ωB97X-D3(BJ) predicts that the encounter complex for gas-phase conversion of MoHF5 and AlH3 into MoH2F4 and AlH2F by ligand exchange (S = 0) has a Mo–F distance (bond broken in the reaction) of 1.91 angstrom, a bond order (Mayer) of the Mo–F bond broken on going from reactants to products of 0.62, an Al–H distance (bond broken in the reaction) of 1.59 angstrom, a bond order (Mayer) of the Al–H bond broken on going from reactants to products of 0.95, a r(Mo–H) for the bond made in the reaction of 3.81 angstrom and a Mayer bond index of the Mo-H bond that the reaction creates of 0.00.